Simulation summary

gas-phase dissociation Cu(OH)(Me-amd) → Cu(Me-amd) + OH, Me-amd: N,N'-dimethylacetamidinato | ωB97M-V//ωB97X-D3(BJ) (remark: not checked against measurements) | 0 K bond dissociation energy 3.16 eV
reaction WO₂S(g) → WO₂(g) + S(g) | r²SCAN-D4//ωB97X-D3(BJ) (remark: not checked against measurements) | 0 K bond dissociation energy 4.64 eV
reaction SnOI₂(g) → SnI₂(g) + O(g) | B2GP-PLYP-D3(BJ)//ωB97X-D3(BJ) (remark: not checked against measurements) | 0 K bond dissociation energy 2.55 eV
reaction MoCl(CO)(g) → Mo(CO)(g) + Cl(g) | CCSD(T)//ωB97X-D3(BJ) (remark: not checked against measurements) | 0 K bond dissociation energy 4.82 eV
gas-phase dissociation TeMe(CF3) → TeMe + CF3 | B2GP-PLYP-D3(BJ)//ωB97X-D3(BJ) (remark: not checked against measurements) | 0 K bond dissociation energy 2.16 eV
reaction AsH₂I(g) → AsH₂(g) + I(g) | CCSD(T)//ωB97X-D3(BJ) (remark: not checked against measurements) | 0 K bond dissociation energy 1.97 eV
reaction AlCl(OH)₂(g) → Al(OH)₂(g) + Cl(g) | PBE0-D3(BJ)//ωB97X-D3(BJ) (remark: not checked against measurements) | 0 K bond dissociation energy 4.96 eV
CF₂=CH(g) dissociating to CF₂C(g) and H(g), parent molecule: 2,2-difluorovinyl radical | r²SCAN-D4//ωB97X-D3(BJ) (remark: not checked against measurements) | 0 K bond dissociation energy 4.71 eV